DFT results

| Formula | Symmetry | Case | Theory | Remark | Result | experiment |
|---|---|---|---|---|---|---|
| Ba2YBiO6 | Fm-3m | on the lattice of Ba2YNbO6 | DFT-PBEsol | - | shear modulus (Hill average) 84.08 GPa; Young's modulus (Hill average) 215.4 GPa; elastic constant C11 324.9 GPa; elastic constant C12 83.60 GPa; elastic constant C44 65.81 GPa; Poisson's ratio (Hill average) 0.281 | - |
| RuCoAl2 | Fm-3m | - | PET-OMat-S (machine-learned potential) | - | shear modulus (Hill average) 107.5 GPa; Young's modulus (Hill average) 270.0 GPa; elastic constant C11 307.7 GPa; elastic constant C12 123.1 GPa; elastic constant C44 119.0 GPa; Poisson's ratio (Hill average) 0.256 | - |
| rock-salt zinc monoxide | - | - | PET-OMat-S (machine-learned potential) | - | shear modulus (Hill average) 56.89 GPa; Young's modulus (Hill average) 152.6 GPa; elastic constant C11 206.4 GPa; elastic constant C12 137.1 GPa; elastic constant C44 79.25 GPa; Poisson's ratio (Hill average) 0.341 | ZnO (P63mc): shear modulus = 47 GPa, Poisson's ratio = 0.34; ZnO (hexagonal, P63mc): Young's modulus = 122 GPa (polycrystal, 293 K) |
| Cd2VAsO7 | C2/m | C2/m order with 100% unlike pairs | SevenNet-0 (machine-learned potential) | - | shear modulus (Hill average) 24.27 GPa; Young's modulus (Hill average) 66.45 GPa; highest zone-centre vibration of the computed cell 882.1 cm⁻¹; energy relative to the Cm order -0.013 meV/atom; Poisson's ratio (Hill average) 0.369; longitudinal speed of sound in a polycrystal 4.963 km/s | - |
| CoPt2Ni | Pmm2 | - | MACE-MPA-0 (machine-learned potential) | - | shear modulus (Hill average) 82.03 GPa; Young's modulus (Hill average) 220.1 GPa; Poisson's ratio (Hill average) 0.342; longitudinal speed of sound in a polycrystal 4.688 km/s; transverse speed of sound in a polycrystal 2.300 km/s; elastic Debye temperature 322.2 K | - |
| MgHg2O3 | Cmc21 | - | MACE-MPA-0 (machine-learned potential) | - | shear modulus (Hill average) 21.07 GPa; Young's modulus (Hill average) 58.70 GPa; Poisson's ratio (Hill average) 0.393; longitudinal speed of sound in a polycrystal 3.833 km/s; transverse speed of sound in a polycrystal 1.610 km/s; elastic Debye temperature 214.6 K | - |
| Sr3Hf2TaO9 | P-3m1 | - | SevenNet-0 (machine-learned potential) | - | shear modulus (Hill average) 72.59 GPa; Young's modulus (Hill average) 189.0 GPa; elastic constant C11 250.5 GPa; elastic constant C12 104.7 GPa; elastic constant C13 121.8 GPa; elastic constant C33 233.4 GPa | - |
| Sn3Si5 | P3m1 | - | PET-MAD-S 1.6 (machine-learned potential) | - | shear modulus (Hill average) 35.36 GPa; Young's modulus (Hill average) 89.68 GPa; elastic constant C11 114.3 GPa; elastic constant C12 44.38 GPa; elastic constant C13 30.09 GPa; elastic constant C33 142.9 GPa | - |
| RuV3O8 | Cmmm | - | CHGNet 0.3.0 (machine-learned potential) | doubtful: it relaxed to a cell whose proportions differ from the given one's by over 8% | shear modulus (Hill average) 54.44 GPa; Young's modulus (Hill average) 148.8 GPa; Poisson's ratio (Hill average) 0.366; longitudinal speed of sound in a polycrystal 7.156 km/s; transverse speed of sound in a polycrystal 3.288 km/s; elastic Debye temperature 503.8 K | - |
| platinum monosilicide | P63mc | - | DFT-PBE | - | shear modulus (Hill average) 9.72 GPa; Young's modulus (Hill average) 28.25 GPa; energy relative to the Pnma structure 269.4 meV/atom | - |
| Ti3Ta2VN6 | Amm2 | - | PET-OMat-S (machine-learned potential) | - | shear modulus (Hill average) 141.9 GPa; Young's modulus (Hill average) 366.0 GPa; Poisson's ratio (Hill average) 0.290; longitudinal speed of sound in a polycrystal 7.289 km/s; transverse speed of sound in a polycrystal 3.966 km/s; elastic Debye temperature 615.0 K | - |
| GaAlPSb | Pmm2 | - | DFT (LDA) | - | shear modulus (Hill average) 38.83 GPa; Young's modulus (Hill average) 98.49 GPa; Poisson's ratio (Hill average) 0.268; Vickers hardness (empirical estimate) 5.863 GPa; longitudinal speed of sound in a polycrystal 5.308 km/s | - |
| BiNb2PS4 | P-3m1 | - | PET-OMAD-S (machine-learned potential) | - | shear modulus (Hill average) 30.00 GPa; Young's modulus (Hill average) 80.84 GPa; elastic constant C11 141.3 GPa; elastic constant C12 65.66 GPa; elastic constant C13 37.82 GPa; elastic constant C33 236.7 GPa | - |
| FeSi-type cobalt monogermanide | - | - | PET-OMAD-S (machine-learned potential) | - | shear modulus (Hill average) 82.63 GPa; Young's modulus (Hill average) 213.9 GPa; elastic constant C11 266.1 GPa; elastic constant C12 127.4 GPa; elastic constant C44 92.85 GPa; Poisson's ratio (Hill average) 0.295 | - |
| aluminum monophosphide | Pa-3 | - | r²SCAN+D3(BJ) | - | shear modulus (Hill average) 59.17 GPa; Young's modulus (Hill average) 145.7 GPa; elastic constant C11 166.0 GPa; elastic constant C12 52.77 GPa; elastic constant C44 60.93 GPa | - |
| L10 CoPt | P4/mmm | - | EAM (force field) | - | shear modulus (Hill average) 66.73 GPa; Young's modulus (Hill average) 183.0 GPa; elastic constant C11 346.4 GPa; elastic constant C12 165.9 GPa; elastic constant C13 212.0 GPa; elastic constant C33 261.9 GPa | CoPt (phase not stated): Young's modulus = 196.13 GPa (tempered after quenching, partly ordered) |